Simulation summary

Task: estimate the r²SCAN+rVV10 result for RbCaBr3 (space group Pm-3m).
Answer: volume 35.7 Å³/atom

Task: estimate the DFT (r2SCAN) result for tetragonal NaGaTe₂ (space group I4/mcm).
Answer: volume 29.1 Å³/atom

Task: estimate the DFT (r2SCAN) result for the rubidium barium osmium oxide Rb$_2$BaOsO$_6$ (space group No. 148).
Answer: volume 17.6 Å³/atom

Q: What does r²SCAN+rVV10 give for LiI7O18 (space group P3)?
A: The volume is 14.7 Å³/atom.

Task: estimate the DFT (r2SCAN) result for the niobium gallium boride Nb$_2$GaB$_2$ (space group No. 127).
Answer: volume 11.9 Å³/atom

Q: What does DFT (r2SCAN) give for the lithium zinc nitride Li$_4$ZnN$_2$ (space group No. 71) (spin-unpolarized)?
A: The volume is 13.0 Å³/atom.

Task: estimate the r²SCAN+rVV10 result for K4Zn3In2Sb3 (space group P3m1).
Answer: volume 32.1 Å³/atom

Task: estimate the DFT (r2SCAN) result for the gadolinium scandium beryllium silicide GdScBe$_2$Si$_2$ (space group No. 164).
Answer: volume 16.5 Å³/atom